With DFT-PBEsol, we obtain for monoclinic Sn3S2Se4 in Cm an effective mass of electrons of 0.28 m₀.
With PBE+U, we obtain for BaSrZrTiO6 in F-43m an effective mass of electrons of 0.69 m₀.
With DFT-PBEsol, we obtain for monoclinic ScAlGa2O6 in Cm an effective mass of electrons of 0.34 m₀.
With DFT-PBE, we obtain for orthorhombic CdHgSb2S4Cl2 in Pmn2_1 an effective mass of electrons of 0.40 m₀.
Calculations on a sheet of SnZnS2 in R3m (1 layer) with DFT (LDA) yield an effective mass of electrons of 0.53 m₀.
With DFT-PBEsol, we obtain for ZnCd3Te3Se in R3m an effective mass of electrons of 0.06 m₀.
Calculations on trigonal Mg3Cd4Hg2Zn3S12 in P31m with DFT (LDA) yield an effective mass of electrons of 0.14 m₀.
With rev-vdW-DF2, we obtain for a sheet of Janus SnSSe in P3m1 (2 layers) an effective mass of electrons of 0.34 m₀.
Calculations on monoclinic GaAl3InSb5 in Cm with DFT-r2SCAN (remark: doubtful) yield an effective mass of electrons of 0.17 m₀.
Calculations on monoclinic SnGeSb4Te8 in P2/m with DFT-r2SCAN (remark: doubtful: the gap is so narrow that the bands may be inverted) yield an effective mass of electrons of 0.07 m₀.
With rev-vdW-DF2, we obtain for GeBiSbTe4 in C2/m an effective mass of electrons of 0.11 m₀.
Calculations on Li2TaNbO6 in R-3 with DFT-PBE yield an effective mass of electrons of 0.63 m₀.
Calculations on monoclinic SnPt2S2Se4 in C2 with rev-vdW-DF2 (remark: doubtful) yield an effective mass of electrons of 0.65 m₀.
With DFT-PBEsol, we obtain for rhombohedral K4CdAsP in R3m an effective mass of electrons of 0.25 m₀.
Calculations on a 2D sheet of monoclinic Th2SeS5 in Pm (1 layer) with r²SCAN+D3(BJ) (remark: doubtful) yield an effective mass of electrons of 0.40 m₀.
With DFT-PBEsol, we obtain for monoclinic YScTa2O8 in P2 (remark: doubtful) an effective mass of electrons of 1.72 m₀.